- Rh (space group Fm-3m, #225), Sn on Rh's site at the 1/2⟨110⟩ 60° dislocation, slip vector 1/2⟨110⟩ on (111), line sense along ⟨110⟩, one defect per 8.0 Å of dislocation length: GGA-PBEsol (remark: the same calculation in r2SCAN missed its lab check in other metals) binding energy to the dislocation (positive = attractive) 0.66 eV